DFT results

The reaction Si-H + H2 → Si-H + H2 of one molecule with one Si-H bond in silicon-rich hydrogenated amorphous silicon nitride (SiN:H) with 13% H (modelled as Si52N56H16) (at one 1.48 Å bond picked for a low product, with the attacked Si bonded to 2 H and 2 N, and the leaving H to 1 Si, with the molecule beside it, before it reacts) was studied in r2SCAN+rVV10 (remark: the glass is a bond-switching model), where its distance from the attacked Si to the leaving H equals 1.48 Å, its distance from the attacked Si to the molecule's attacking H equals 3.33 Å, its distance from the molecule's attacking H to the transferred H equals 0.75 Å and its distance from the leaving H to the transferred H equals 2.22 Å. Within r2SCAN+rVV10, the reaction Si-H + HBr → Si-Br + H2 of one molecule with one Si-H bond in a-SiCN:H (21 at.% H, Si46N32C26H28) (at one 1.5 Å bond picked as typical, with the attacked Si bonded to H at 1.50, C at 1.82, C at 1.84 and C at 1.88 Å, and the leaving H to 1 Si, with the molecule beside it, before it reacts) (remark: the glass is a bond-switching model; other bonds change too) is found to have a distance from the attacked Si to the leaving H of 1.49 Å, a distance from the attacked Si to the molecule's Br of 3.64 Å, a distance from the molecule's Br to the transferred H of 1.44 Å and a distance from the leaving H to the transferred H of 2.11 Å.